Simulation summary

- α-SnS (Pnma): HSE06 with spin-orbit coupling difference between the direct and fundamental band gaps (HSE06+SOC) 0.21 eV, HSE06 energy gap without minus with spin-orbit interaction 0.02 eV
- defect chalcopyrite HgAl2Te4: HSE06 with spin-orbit coupling difference between the direct and fundamental band gaps (HSE06+SOC) 0.00 eV, HSE06 energy gap without minus with spin-orbit interaction 0.30 eV
- thallium platinum sulfide (TlPt2S3) (No. 186): HSE06 with spin-orbit coupling difference between the direct and fundamental band gaps (HSE06+SOC) 0.00 eV, HSE06 energy gap without minus with spin-orbit interaction 0.30 eV
- NaSnTeI (No. 129): HSE06 with spin-orbit coupling difference between the direct and fundamental band gaps (HSE06+SOC) 0.00 eV, HSE06 energy gap without minus with spin-orbit interaction 0.16 eV